r2SCAN predicts that the Σ13 (431)[-111] symmetric tilt grain boundary in diamond-cubic Ge has a d_min(Ge-Ge) of 2.39 Å.